First-principles data

[r²SCAN] Y2ScAlC (P4/mmm): electrons per atom (filled shells, Y 4d) = 2.0, band centre from the Fermi level (filled shells, Y 4d) = -1.84 eV, electrons per atom (filled shells, Sc 3d) = 1.6, band centre from the Fermi level (filled shells, Sc 3d) = -1.62 eV, electrons per atom (filled shells, Al 3p) = 2.7, band centre from the Fermi level (filled shells, Al 3p) = -1.14 eV
[r2SCAN+rVV10] Ba6Bi2FN (Fm-3m): states at Fermi level with spin-orbit coupling = 0.58 per eV per atom
[r2SCAN+U] CaO6V2Y (Pc): elastic constant (C44) = 111 GPa, elastic constant (C55) = 102 GPa, elastic constant (C66) = 105 GPa, elastic constant (C15) = -8.6 GPa, elastic constant (C25) = 2.7 GPa, elastic constant (C35) = -4.3 GPa
[r²SCAN] AlF6GaZn (P312): field gradient Vzz (F) = -6.24 ×10²¹ V/m², field gradient's asymmetry (F) = 0.73
[r²SCAN] Au3Sb2 (Ibam): electrons per atom (filled shells, Au 5d) = 9.7, band centre from the Fermi level (filled shells, Au 5d) = -4.81 eV, electrons per atom (filled shells, Sb 5s) = 1.8, band centre from the Fermi level (filled shells, Sb 5s) = -9.43 eV, electrons per atom (filled shells, Sb 5p) = 3.4, band centre from the Fermi level (filled shells, Sb 5p) = -3.62 eV
[r2SCAN+rVV10] AcHgRbSe3 (P2_1/m): energy above hull = 29 meV/atom, cohesive energy = 3.72 eV/atom, density = 6.60 g/cm³, formation energy with spin-orbit coupling = -1.464 eV/atom
[r²SCAN] Ca2MgSi2O7 (P-421m): energy above hull = 21 meV/atom, cohesive energy = 6.15 eV/atom, density = 2.97 g/cm³; vs measured: density 2.95 g/cm³ (åkermanite)
[r2SCAN+rVV10] RbS2V (C2/c): mean electron effective mass = 6.70 m_e
[r²SCAN] PdPt5 (Cmmm): nearest neighbours (Pt–Pt) = 2.71 Å, nearest neighbours (Pd–Pd) = 2.72 Å
[r2SCAN+rVV10] La2O5Te2Zr2 (I4/mmm): electrons per atom (filled shells, O 2p) = 4.9, band centre from the valence band top (filled shells, O 2p) = -4.79 eV, electrons per atom (filled shells, Te 5s) = 1.7, band centre from the valence band top (filled shells, Te 5s) = -10.19 eV, electrons per atom (filled shells, Te 5p) = 4.4, band centre from the valence band top (filled shells, Te 5p) = -1.73 eV
[r²SCAN] Ga2Ni9Te (P4/mmm): shear modulus = 82.9 GPa, Young's modulus = 217 GPa, Poisson ratio = 0.31, density = 9.46 g/cm³, hydrostatic bulk modulus = 190 GPa, universal anisotropy index = 0.22
[r²SCAN] CrFe2B4 (Immm): permittivity at 633 nm (ε1) = 2.9, permittivity at 633 nm (ε2) = 20
[r²SCAN] Sr2CuZn3 (Fmmm): states at the Fermi level = 0.66 per eV per atom
[r2SCAN+rVV10] C13H13ClN2O (P-1): electron density of states mass = 4.4 m_e, effective density of conduction states at 300 K = 2.3e+20 per cm³, distance to the next conduction band = 0.32 eV, hole mass = 5.5 m_e, hole density of states mass = 5.6 m_e, effective density of valence states at 300 K = 3.3e+20 per cm³
[r²SCAN] CPbY3 (Pm-3m): states at Fermi level with spin-orbit coupling = 0.46 per eV per atom
[r2SCAN+rVV10] CuLa4Te3 (Cmmm): log moment slope with log volume = 1.24, hydrostatic bulk modulus = 57.0 GPa